DFT results

formula & case & theory & remark & on-site force constant of Cr along the softest direction [eV/Å²] & intermediate principal on-site spring constant k_mid of chromium [eV/Å²] & largest eigenvalue of the on-site force-constant matrix of Cr [eV/Å²] \\
\hline
GaP & chromium replacing gallium, -1 charge state with 4 unpaired e⁻ & HSE06 & rough, as its electronic state depends on the k-points & 8.7 & 10.3 & 10.3 \\